Simulation summary

tetragonal ordered Ta0.5Nb0.5O2 (I4_1), neutral missing O atom (V(O)) (site 4 of 4), 24-site supercell by PBEsol => density of states within about 0.4 eV of the Fermi level 0.257 states/eV per atom
SrPtO3 (Cmcm), neutral Pt vacancy, 30-atom cell by PBEsol+SOC (remark: doubtful: the moment doesn't fit the electron count, so bands are partly filled on this k-mesh) => net spin moment of the cell 1.619 μB, largest spin moment on one atom 0.290 μB, largest orbital moment on one atom, in size 0.010 μB
Ti2Mo2S5Se3 (P3m1), neutral S vacancy (site 4 of 5), 36-atom cell by rev-vdW-DF2 => density of states within about 0.4 eV of the Fermi level 0.398 states/eV per atom
cubic ordered KTa0.75Nb0.25O3 (Im-3m), neutral missing O atom (V(O)) (next to 1 Nb and 1 Ta), 40-site supercell by r2SCAN+rVV10 (remark: doubtful: the moment doesn't fit the electron count, so bands are partly filled on this k-mesh) => calculated widest gap near the Fermi level 1.507 eV, calculated gap between filled and empty levels 0.000 eV
tetragonal AuAsO4 (I-4) by HSE06 => formation energy -0.65 eV/atom
tetragonal Mg3RhCu2 (P4/mmm), (110) surface plane, film thickness 8.9 Å by r2SCAN => mean distance to the nearest neighbour 2.622 Å, distance between the film's outermost nuclei 7.072 Å, shortest distance between two atoms 2.568 Å
triclinic In3Ga3NP4As (P1) by PET-OMAD-S (machine-learned potential) => bulk modulus 76 GPa
tetragonal WRuNi2 (I4/mmm), (100) surface plane, film thickness 7.3 Å by r2SCAN => work function 4.63 eV